First-principles data

bare TiSi2 (001) substrate (C54 phase), surface Ti atom (bonded to 8 Si, and to In of the adsorbate; 0.1 Å below the adsorbate-free surface's top heavy atom) beside reacted InMe3 (split into C2H6In (on Si and Ti) and CH3 (on Si)), surface concentration Γ = 0.64 nm⁻² by RPBE ΔSCF on r2SCAN+rVV10 geometries (remark: its lab check passed, but had no case like this; the thin slab distorts; the surface is metastable, as it has a lower form; its calibration, in a metal, may not carry over; other products may be lower) -> core-level Ti 2p3/2 binding energy (from the Fermi level, calibrated to one measured line) 453.84 eV
bare TiN(100) surface, surface Ti atom (bonded to 5 N, and to O of the adsorbate; level with the adsorbate-free surface's top heavy atom; one of 2 alike) beside reacted EtCOOH (split into C3H5O2 (on Ti) and H (on Ti)), surface concentration Γ = 0.86 nm⁻² by PBEsol ΔSCF on r2SCAN+rVV10 geometries (remark: its lab check passed, but had no case like this; its calibration, in a metal, may not carry over; other products may be lower) -> core-level Ti 2p3/2 binding energy (from the Fermi level, calibrated to one measured line) 455.09 eV